- PbSi4C5 in R3m: PW91 conduction-band effective mass 0.38 mₑ